Zn4Te2SSe (Cm, #8)
functional: PET-MAD-S 1.6 (machine-learned potential)
shear modulus (Hill average): 27.06 GPa
Young's modulus (Hill average): 69.77 GPa
Poisson's ratio (Hill average): 0.289
longitudinal speed of sound in a polycrystal: 4.163 km/s
transverse speed of sound in a polycrystal: 2.266 km/s
elastic Debye temperature: 258.3 K

BaCuTeO6 (P-31m, #162)
functional: MACE-MPA-0 (machine-learned potential)
shear modulus (Hill average): 13.63 GPa
Young's modulus (Hill average): 37.45 GPa
highest zone-centre vibration of the computed cell: 616.4 cm⁻¹
energy relative to the P312 order: 198.4 meV/atom
Poisson's ratio (Hill average): 0.374
longitudinal speed of sound in a polycrystal: 3.733 km/s

SiGe11 (C222, #21)
functional: GFN1-xTB (tight binding)
shear modulus (Hill average): 34.10 GPa
Young's modulus (Hill average): 87.83 GPa
Poisson's ratio (Hill average): 0.288
Vickers hardness (empirical estimate): 5.149 GPa
longitudinal speed of sound in a polycrystal: 4.915 km/s
transverse speed of sound in a polycrystal: 2.683 km/s

W2Mo2CrC5 (Cm, #8)
functional: PET-OMat-S (machine-learned potential)
shear modulus (Hill average): 236.1 GPa
Young's modulus (Hill average): 577.8 GPa
highest zone-centre vibration of the computed cell: 676.4 cm⁻¹
energy relative to the Amm2 order with 25% unlike pairs: -1.627 meV/atom
Poisson's ratio (Hill average): 0.224
longitudinal speed of sound in a polycrystal: 7.745 km/s

La3RhIn3Sn2 (P-62m)
functional: PET-MAD-S 1.6 (machine-learned potential)
shear modulus (Hill average): 26.95 GPa
Young's modulus (Hill average): 69.31 GPa
elastic constant C11: 82.88 GPa
elastic constant C12: 38.24 GPa
elastic constant C13: 39.39 GPa
elastic constant C33: 86.02 GPa

BaGaO3 (Pm-3m, #221)
functional: MACE-MPA-0 (machine-learned potential)
shear modulus (Hill average): 49.54 GPa
Young's modulus (Hill average): 131.4 GPa
elastic constant C11: 192.1 GPa
elastic constant C12: 92.64 GPa
elastic constant C44: 49.41 GPa
Poisson's ratio (Hill average): 0.326

Ta4V3 (P6/mmm, #191)
functional: PET-MAD-S 1.6 (machine-learned potential)
shear modulus (Hill average): 81.96 GPa
Young's modulus (Hill average): 211.0 GPa
elastic constant C11: 270.7 GPa
elastic constant C12: 137.2 GPa
elastic constant C13: 92.04 GPa
elastic constant C33: 302.9 GPa

Ba6Zn2GaIn3 (Immm, #71)
functional: PET-OMat-S (machine-learned potential)
shear modulus (Hill average): 10.30 GPa
Young's modulus (Hill average): 26.95 GPa
Poisson's ratio (Hill average): 0.308
longitudinal speed of sound in a polycrystal: 2.707 km/s
transverse speed of sound in a polycrystal: 1.426 km/s
elastic Debye temperature: 142.0 K

Pb3MgSnSe5 (R-3m), R-3m order with 33% unlike pairs
functional: PET-OMat-S (machine-learned potential)
shear modulus (Hill average): 22.50 GPa
Young's modulus (Hill average): 58.19 GPa
highest zone-centre vibration of the computed cell: 223.8 cm⁻¹
energy relative to the R3m order: -0.184 meV/atom
Poisson's ratio (Hill average): 0.293
longitudinal speed of sound in a polycrystal: 3.330 km/s

Sc3Pd2Ga4 (P-6)
functional: PET-OMAD-S (machine-learned potential)
shear modulus (Hill average): 41.99 GPa
Young's modulus (Hill average): 110.5 GPa
elastic constant C11: 170.0 GPa
elastic constant C12: 56.39 GPa
elastic constant C13: 91.52 GPa
elastic constant C33: 100.8 GPa

InAlWSe6 (P-31c, #163)
functional: PET-MAD-S 1.6 (machine-learned potential)
shear modulus (Hill average): 26.44 GPa
Young's modulus (Hill average): 70.11 GPa
elastic constant C11: 123.3 GPa
elastic constant C12: 54.90 GPa
elastic constant C13: 43.85 GPa
elastic constant C33: 85.74 GPa

Co2Ag3Ni3 (Amm2)
functional: EAM (force field)
shear modulus (Hill average): 43.27 GPa
Young's modulus (Hill average): 117.1 GPa
Poisson's ratio (Hill average): 0.353
longitudinal speed of sound in a polycrystal: 4.502 km/s
transverse speed of sound in a polycrystal: 2.145 km/s
elastic Debye temperature: 300.7 K

Cu3IrCd8 (Pm-3m, #221)
functional: PET-OMat-S (machine-learned potential)
shear modulus (Hill average): 16.12 GPa
Young's modulus (Hill average): 44.64 GPa
elastic constant C11: 87.98 GPa
elastic constant C12: 53.04 GPa
elastic constant C44: 15.27 GPa
Poisson's ratio (Hill average): 0.385

Sr2LaInTe4 (P2/m, #10)
functional: PBEsol
shear modulus (Hill average): 19.41 GPa
Young's modulus (Hill average): 49.38 GPa
Poisson's ratio (Hill average): 0.272
longitudinal speed of sound in a polycrystal: 3.357 km/s
transverse speed of sound in a polycrystal: 1.878 km/s
elastic Debye temperature: 189.5 K

CuNi5Zn2 (I4/mmm, #139)
functional: MACE-MPA-0 (machine-learned potential)
shear modulus (Hill average): 64.84 GPa
Young's modulus (Hill average): 170.7 GPa
elastic constant C11: 261.7 GPa
elastic constant C12: 65.35 GPa
elastic constant C13: 137.9 GPa
elastic constant C33: 190.1 GPa

Ca3MgZn3 (Imm2, #44)
functional: PET-OMAD-S (machine-learned potential)
shear modulus (Hill average): 15.68 GPa
Young's modulus (Hill average): 40.40 GPa
Poisson's ratio (Hill average): 0.288
longitudinal speed of sound in a polycrystal: 4.034 km/s
transverse speed of sound in a polycrystal: 2.201 km/s
elastic Debye temperature: 250.1 K

ordered Mg0.75Hg0.25Se (Pmm2, #25), in the unit cell of Cd3HgSe4
functional: SevenNet-l3i5 (machine-learned potential)
shear modulus (Hill average): 17.72 GPa
Young's modulus (Hill average): 45.08 GPa
Poisson's ratio (Hill average): 0.273
longitudinal speed of sound in a polycrystal: 3.737 km/s
transverse speed of sound in a polycrystal: 2.090 km/s
elastic Debye temperature: 222.5 K

NbMoCo4 (F-43m, #216)
functional: MACE-MPA-0 (machine-learned potential)
shear modulus (Hill average): 68.39 GPa
Young's modulus (Hill average): 185.2 GPa
elastic constant C11: 301.0 GPa
elastic constant C12: 167.3 GPa
elastic constant C44: 69.45 GPa
Poisson's ratio (Hill average): 0.354

C14H8Se2 (P21/c)
functional: r²SCAN+D3(BJ)
shear modulus (Hill average): 4.93 GPa
Young's modulus (Hill average): 12.84 GPa
Poisson's ratio (Hill average): 0.302

InAlPBi (P3m1, #156)
functional: r²SCAN
shear modulus (Hill average): 27.59 GPa
Young's modulus (Hill average): 70.73 GPa
elastic constant C11: 94.52 GPa
elastic constant C12: 39.02 GPa
elastic constant C13: 25.69 GPa
elastic constant C33: 116.6 GPa

SrN6 (Fddd, #70)
functional: PBEsol
shear modulus (Hill average): 18.25 GPa
Young's modulus (Hill average): 47.78 GPa
Poisson's ratio (Hill average): 0.309
longitudinal speed of sound in a polycrystal: 4.878 km/s
transverse speed of sound in a polycrystal: 2.565 km/s

RbYbSe2 (P63/mmc), on the lattice of KYbSe2
functional: PBEsol
remark: 4f levels left out
shear modulus (Hill average): 28.70 GPa
Young's modulus (Hill average): 72.66 GPa
elastic constant C11: 84.10 GPa
elastic constant C12: 33.66 GPa
elastic constant C13: 35.48 GPa

gallium antimonate (P2/c, #13)
functional: PET-OMAD-S (machine-learned potential)
shear modulus (Hill average): 93.65 GPa
Young's modulus (Hill average): 241.3 GPa
Poisson's ratio (Hill average): 0.288
longitudinal speed of sound in a polycrystal: 6.896 km/s
transverse speed of sound in a polycrystal: 3.760 km/s
elastic Debye temperature: 567.1 K

Ba2LaBiO6 (R-3, #148)
functional: MACE-MPA-0+D3(BJ) (machine-learned potential)
remark: doubtful: the cell is unstable against strain in DFT
shear modulus (Hill average): 32.28 GPa
Young's modulus (Hill average): 88.09 GPa
elastic constant C11: 171.6 GPa
elastic constant C12: 100.1 GPa
elastic constant C13: 73.48 GPa
elastic constant C33: 147.7 GPa